Calculated properties

r2SCAN with HSE06 band edges predicts that hydrogen in an interstitial position in rhombohedral Li2TaNbO6 (R3) has a transition level above valence band (+1/0) of 4.20 eV and a transition level below conduction band (+1/0) of 0.90 eV.